First-principles data

Formula & Theory & Density of states within about 0.4 eV of the Fermi level [states/eV per atom] \\
\hline
anti-ThCr2Si2-type La2BiO2 & SCAN+rVV10 & 0.150 \\